DFT results

## Ba2CaTi3F18 (Immm)
r²SCAN results
energy relative to the composition-weighted average of BaTiF₆ and CaTiF₆ in their Fm-3m forms: 12.70 meV atom⁻¹